Calculated properties

According to ωB97M-V//ωB97X-D3(BJ), the gas-phase reaction e + MoSF → MoF + S⁺ + 2e (remark: not checked against measurements) has a thermochemical onset at 0 K of 14.83 eV. At the B2GP-PLYP-D3(BJ)//ωB97X-D3(BJ) level, the gas-phase ion-pair formation e⁻ + Re(OMe) → Re⁺ + OCH3⁻ + e⁻ (remark: not checked against measurements) shows a thermochemical onset at 0 K of 9.22 eV. At the r2SCAN-D4//ωB97X-D3(BJ) level, the gas-phase dissociative electron attachment e⁻ + In(tBu)3 → In(tBu)2 + tBu⁻ (remark: not checked against measurements) shows a thermochemical onset at 0 K of 1.91 eV. According to B2GP-PLYP-D3(BJ)//ωB97X-D3(BJ), the gas-phase dissociative electron attachment e⁻ + Hf(MeCp)(NMe2) → Hf(MeCp)⁻ + NMe2 (remark: not checked against measurements; a ground state's spin is unsure; spin-contaminated) has a thermochemical onset at 0 K of 3.70 eV. According to CCSD(T)//ωB97X-D3(BJ), the gas-phase ion-pair formation e⁻ + BH2(iPr) → BH2⁻ + iPr⁺ + e⁻ (remark: not checked against measurements; a ground state's spin is unsure) has a thermochemical onset at 0 K of 11.33 eV. According to B2GP-PLYP-D3(BJ)//ωB97X-D3(BJ), the gas-phase dissociative electron attachment e⁻ + Mo(NtBu)2(OH) → Mo(NtBu)(OH)⁻ + NtBu (remark: not checked against measurements; spin-contaminated) has a thermochemical onset at 0 K of 3.98 eV. According to PBE0-D3(BJ)//ωB97X-D3(BJ), the dissociation of an isolated YHCl₂ molecule into YHCl and Cl⁻ upon capture of a free electron (remark: not checked against measurements) has a thermochemical onset at 0 K of 1.77 eV. According to PBE0-D3(BJ)//ωB97X-D3(BJ), e + CF₃CHF → F + C₂HF₃+ + 2e (dissociative ionization, gas phase) (parent molecule: 1,2,2,2-tetrafluoroethyl radical) (remark: not checked against measurements) has a thermochemical onset at 0 K of 12.70 eV. According to B2GP-PLYP-D3(BJ)//ωB97X-D3(BJ), the gas-phase DI process (CF₃CO)₂O + e⁻ → CF₃CO + [CF₃CO₂]⁺ (loosely bound adduct of its fragments) + 2 e⁻ (parent molecule: trifluoroacetic anhydride) (remark: this method's mean absolute error is over its lab check's limit) has a thermochemical onset at 0 K of 11.22 eV. At the r2SCAN-D4//ωB97X-D3(BJ) level, the gas-phase dissociative electron attachment e⁻ + PtMe2(cod) → PtMe(cod)⁻ (rearranged) + CH3 (cod: 1,5-cyclooctadiene) (remark: not checked against measurements) shows a thermochemical onset at 0 K of 1.77 eV. At the r2SCAN-D4//ωB97X-D3(BJ) level, the gas-phase dissociative ionization e⁻ + SnMeF3 → SnMeF2⁺ + F + 2 e⁻ (remark: not checked against measurements) shows a thermochemical onset at 0 K of 13.22 eV. At the CCSD(T)//ωB97X-D3(BJ) level, the gas-phase dissociative electron attachment e⁻ + Mo(OEt) → Mo + OEt⁻ (remark: not checked against measurements) shows a thermochemical onset at 0 K of 1.41 eV. At the r2SCAN-D4//ωB97X-D3(BJ) level, the process e⁻ + Au(OH) → Au⁻ + OH (DEA, gas phase) (remark: not checked against measurements) shows a thermochemical onset at 0 K of 0.22 eV. At the ωB97M-V//ωB97X-D3(BJ) level, the gas-phase reaction e + CFI₂ → CFI + I⁺ + 2e (remark: not checked against measurements) shows a thermochemical onset at 0 K of 11.66 eV. At the r2SCAN-D4//ωB97X-D3(BJ) level, the gas-phase reaction e + Al(SiH₃)Cl₂ → SiH₃⁺ + AlCl₂ + 2e (remark: not checked against measurements) shows a thermochemical onset at 0 K of 11.12 eV. According to ωB97M-V//ωB97X-D3(BJ), e + MoOBr → O + MoBr+ + 2e (dissociative ionization, gas phase) (remark: not checked against measurements; unsure, as CCSD(T) disagrees) has a thermochemical onset at 0 K of 13.95 eV. According to CCSD(T)//ωB97X-D3(BJ), the gas-phase dissociative electron attachment e⁻ + GaHCl2 → GaHCl + Cl⁻ (remark: not checked against measurements) has a thermochemical onset at 0 K of 0.83 eV. According to B2GP-PLYP-D3(BJ)//ωB97X-D3(BJ), the gas-phase dissociative electron attachment e⁻ + GeMe(SiH3) → Ge(SiH3)⁻ + CH3 (remark: not checked against measurements) has a thermochemical onset at 0 K of 1.04 eV. According to ωB97M-V//ωB97X-D3(BJ), the gas-phase dissociative electron attachment e⁻ + WO2(NMe2)2 → WO(NMe2)2⁻ + O (remark: not checked against measurements) has a thermochemical onset at 0 K of 6.71 eV. At the B2GP-PLYP-D3(BJ)//ωB97X-D3(BJ) level, the gas-phase dissociative electron attachment e⁻ + SnMe3(CH2SiMe3) → SnMe3 + CH2SiMe3⁻ (remark: not checked against measurements) shows a thermochemical onset at 0 K of 2.25 eV. At the PBE0-D3(BJ)//ωB97X-D3(BJ) level, the gas-phase ion-pair formation e⁻ + tBu-dad → (CH3)2CNCHCHNC(CH3)3⁺ (rearranged) + CH3⁻ + e⁻ (parent molecule: 1,4-di-tert-butyl-1,4-diazabutadiene) (remark: not checked against measurements) shows a thermochemical onset at 0 K of 8.17 eV. According to r2SCAN-D4//ωB97X-D3(BJ), the gas-phase dissociative ionization e⁻ + GaCl(NEt2) → Ga(NEt2) + Cl⁺ + 2 e⁻ (remark: not checked against measurements) has a thermochemical onset at 0 K of 15.70 eV. According to ωB97M-V//ωB97X-D3(BJ), the gas-phase ion-pair formation e⁻ + Zn(OEt)2 → Zn(OEt)⁻ + OEt⁺ (rearranged) + e⁻ (remark: not checked against measurements) has a thermochemical onset at 0 K of 8.07 eV. According to r2SCAN-D4//ωB97X-D3(BJ), the gas-phase dissociative electron attachment e⁻ + In(C5Me5)Me2 → InMe2⁻ + C5Me5 (remark: not checked against measurements) has a thermochemical onset at 0 K of 0.91 eV. At the r2SCAN-D4//ωB97X-D3(BJ) level, the gas-phase dissociative ionization e⁻ + HfCl3(SMe) → HfCl2(SMe) + Cl⁺ + 2 e⁻ (remark: not checked against measurements) shows a thermochemical onset at 0 K of 18.34 eV. At the CCSD(T)//ωB97X-D3(BJ) level, the gas-phase dissociative ionization e⁻ + TeMe2 → TeMe + CH3⁺ + 2 e⁻ (remark: not checked against measurements) shows a thermochemical onset at 0 K of 12.00 eV. According to CCSD(T)//ωB97X-D3(BJ), the gas-phase reaction e + Nb(NH₂)₃ → NH₂⁺ + Nb(NH₂)₂ + 2e (remark: not checked against measurements) has a thermochemical onset at 0 K of 15.06 eV. According to CCSD(T)//ωB97X-D3(BJ), the gas-phase dissociative ionization e⁻ + ScH(OMe)2 → Sc(OMe)2⁺ + H + 2 e⁻ (remark: not checked against measurements) has a thermochemical onset at 0 K of 8.85 eV. According to PBE0-D3(BJ)//ωB97X-D3(BJ), the gas-phase dissociative ionization e⁻ + AlMe2(nBu) → AlMe2⁺ + nBu + 2 e⁻ (remark: not checked against measurements) has a thermochemical onset at 0 K of 9.39 eV. According to PBE0-D3(BJ)//ωB97X-D3(BJ), the gas-phase dissociative electron attachment e⁻ + ReO2Me → Re(O)Me + O⁻ (remark: not checked against measurements) has a thermochemical onset at 0 K of 5.36 eV. At the ωB97M-V//ωB97X-D3(BJ) level, the gas-phase dissociative ionization e⁻ + Ti(OtBu)3 → Ti(OtBu)2⁺ + OtBu + 2 e⁻ (remark: not checked against measurements) shows a thermochemical onset at 0 K of 10.80 eV. According to r2SCAN-D4//ωB97X-D3(BJ), the gas-phase dissociative ionization e⁻ + Hf(NMe2)(OEt) → Hf(OEt)⁺ + NMe2 + 2 e⁻ (remark: not checked against measurements) has a thermochemical onset at 0 K of 9.60 eV.